YBiIn$_{2}$O$_{6}$ (P$\bar{3}$m1), SL with (m, n) = (1, 1) by MACE-MPA-0 (machine-learned potential) -> shear modulus (Hill average) 51.61 GPa, Young's modulus (Hill average) 137.6 GPa, highest zone-centre vibration of the computed cell 603.9 cm⁻¹, Poisson's ratio (Hill average) 0.333, longitudinal speed of sound in a polycrystal 5.491 km/s, transverse speed of sound in a polycrystal 2.747 km/s
CrMoP$_{2}$ (P$\bar{6}$m2), SL with (m, n) = (2, 2) by MACE-MPA-0 (machine-learned potential) -> shear modulus (Hill average) 123.5 GPa, Young's modulus (Hill average) 306.6 GPa, Poisson's ratio (Hill average) 0.241, longitudinal speed of sound in a polycrystal 7.478 km/s, transverse speed of sound in a polycrystal 4.366 km/s, elastic Debye temperature 606.2 K
Ag$_{2}$PbSe$_{3}$ (Cmc2$_{1}$) by MACE-MPA-0 (machine-learned potential) -> shear modulus (Hill average) 6.55 GPa, Young's modulus (Hill average) 18.68 GPa, highest zone-centre vibration of the computed cell 174.1 cm⁻¹, Poisson's ratio (Hill average) 0.426, longitudinal speed of sound in a polycrystal 2.873 km/s, transverse speed of sound in a polycrystal 1.031 km/s
La$_{2}$AgAuO$_{4}$ (P2), SL with (m, n) = (2, 2) by SevenNet-0+D3(BJ) (machine-learned potential) -> shear modulus (Hill average) 30.23 GPa, Young's modulus (Hill average) 82.21 GPa, Poisson's ratio (Hill average) 0.359, longitudinal speed of sound in a polycrystal 4.306 km/s, transverse speed of sound in a polycrystal 2.017 km/s, elastic Debye temperature 257.6 K
Na$_{2}$RhSbSe$_{4}$ (P2/m), SL with (m, n) = (1, 1) by GGA-PBEsol -> shear modulus (Hill average) 21.61 GPa, Young's modulus (Hill average) 55.82 GPa, Poisson's ratio (Hill average) 0.291, longitudinal speed of sound in a polycrystal 3.694 km/s, transverse speed of sound in a polycrystal 2.005 km/s, elastic Debye temperature 235.4 K
Hf$_{3}$Zr$_{3}$GeBi$_{2}$ (P$\bar{6}$), SL with (m, n) = (1, 1) by PET-MAD-S 1.6 (machine-learned potential) -> shear modulus (Hill average) 39.40 GPa, Young's modulus (Hill average) 104.7 GPa, elastic constant C11 146.9 GPa, elastic constant C12 86.00 GPa, elastic constant C13 79.65 GPa, elastic constant C33 133.7 GPa
Pt$_{4}$NiCu$_{3}$ (P4/mmm) by GGA-PBEsol -> shear modulus (Hill average) 79.06 GPa, Young's modulus (Hill average) 213.1 GPa, elastic constant C11 320.7 GPa, elastic constant C12 198.1 GPa, elastic constant C13 201.0 GPa, elastic constant C33 264.5 GPa
ordered Mg$_{0.5}$Zn$_{0.5}$O (P4/mmm), SL with (m, n) = (1, 1) by PBEsol+D3(BJ) -> shear modulus (Hill average) 104.7 GPa, Young's modulus (Hill average) 263.9 GPa, Poisson's ratio (Hill average) 0.261, longitudinal speed of sound in a polycrystal 7.733 km/s, transverse speed of sound in a polycrystal 4.399 km/s, elastic Debye temperature 691.3 K
2H-SiC (P63mc) by PBEsol+D3(BJ) -> shear modulus (Hill average) 185.3 GPa, Young's modulus (Hill average) 435.8 GPa, elastic constant C11 506.3 GPa, elastic constant C12 113.8 GPa, elastic constant C13 55.60 GPa, elastic constant C33 556.2 GPa [measured: SiC (alpha, P63mc): shear modulus 186 GPa (293 K); SiC (mixed 4H and 6H, P63mc): Young's modulus 440 GPa (ceramic, 1 wt% C added, 0.22 wt% O in powder, mainly 6H)]
Pt$_{4}$CuAuIn$_{2}$ (P4/nmm), SL with (m, n) = (2, 2) by SevenNet-l3i5 (machine-learned potential) -> shear modulus (Hill average) 36.15 GPa, Young's modulus (Hill average) 101.2 GPa, Poisson's ratio (Hill average) 0.400, longitudinal speed of sound in a polycrystal 3.693 km/s, transverse speed of sound in a polycrystal 1.507 km/s, elastic Debye temperature 199.2 K
ordered Hf$_{0.5}$Ti$_{0.5}$Nb$_{2}$ (C2/m), SL with (m, n) = (2, 2) by PET-OMat-S (machine-learned potential) -> shear modulus (Hill average) 24.11 GPa, Young's modulus (Hill average) 68.23 GPa, Poisson's ratio (Hill average) 0.415, longitudinal speed of sound in a polycrystal 4.334 km/s, transverse speed of sound in a polycrystal 1.654 km/s, elastic Debye temperature 210.2 K
FeNiPd3Au (Pmma), 2 + 2 superlattice by PET-OMat-S (machine-learned potential) -> shear modulus (Hill average) 53.54 GPa, Young's modulus (Hill average) 143.0 GPa, Poisson's ratio (Hill average) 0.336, longitudinal speed of sound in a polycrystal 4.253 km/s, transverse speed of sound in a polycrystal 2.116 km/s, elastic Debye temperature 289.2 K
La$_{2}$Lu$_{2}$SiGeO (I4mm), SL with (m, n) = (1, 1) by SevenNet-l3i5 (machine-learned potential) -> shear modulus (Hill average) 33.75 GPa, Young's modulus (Hill average) 90.36 GPa, highest zone-centre vibration of the computed cell 301.9 cm⁻¹, Poisson's ratio (Hill average) 0.339, longitudinal speed of sound in a polycrystal 4.264 km/s, transverse speed of sound in a polycrystal 2.105 km/s
TaPd2Ni (I4/mmm) by SevenNet-0 (machine-learned potential) -> shear modulus (Hill average) 39.87 GPa, Young's modulus (Hill average) 112.0 GPa, elastic constant C11 226.2 GPa, elastic constant C12 211.3 GPa, elastic constant C13 160.0 GPa, elastic constant C33 260.4 GPa
W$_{2}$Ag$_{2}$CuAl$_{3}$ (P4mm) by EAM (force field) -> shear modulus (Hill average) 35.28 GPa, Young's modulus (Hill average) 96.68 GPa, elastic constant C11 144.8 GPa, elastic constant C12 119.4 GPa, elastic constant C13 108.3 GPa, elastic constant C33 154.5 GPa
ordered Ta$_{1.5}$Nb$_{1.5}$Pt (R32), SL with (m, n) = (1, 1) by PET-MAD-S 1.6 (machine-learned potential) -> shear modulus (Hill average) 43.23 GPa, Young's modulus (Hill average) 119.9 GPa, highest zone-centre vibration of the computed cell 271.6 cm⁻¹, Poisson's ratio (Hill average) 0.387, longitudinal speed of sound in a polycrystal 3.999 km/s, transverse speed of sound in a polycrystal 1.716 km/s